DFT results

crystal; symmetry; system; theory; strain energy [meV atom⁻¹]; average of the two in-plane principal stresses (tension taken as positive) [GPa]
Co3S4; Fd-3m; +1% biaxial strain in the (001) plane; PET-MAD-S 1.6 (machine-learned potential); 2.147; 2.384